crystal & space group & system & theory & computed band-gap energy [eV] & experimental value \\
\hline
K2TaNbO6 (potassium tantalum niobium oxide) & R3m & - & GGA-PBE & 2.3 & KTa0.5Nb0.5O3 (alloy): band gap = 3.6 eV \\
γ-CuBr & F-43m & - & PBE0 & 2.4 & band gap = 2.94 eV (cubic, 300 K, direct) \\
SnSi7 (tin silicide) & P-4m2 & on the lattice of GeSi7 & r²SCAN & 0.3 & - \\
Ba2InNbO6 & P4/mmm & +3% biaxial strain in the (001) plane & HSE06@PBE & 2.0 & - \\
Hf2GeSiO8 & Cmm2 & - & GGA-PBEsol & 2.7 & - \\
Al2PAs & R3m & -1.2% biaxial strain in the (0001) plane & LDA & 1.1 & - \\
ZrOS & P3m1 & - & rev-vdW-DF2 & 1.6 & - \\
Ge8SSe4Te3 & Pm & - & rVV10 & 0.4 & - \\